When manganese ditelluride (R-3m) is calculated with rev-vdW-DF2, the net spin moment is 0.93 μB/atom.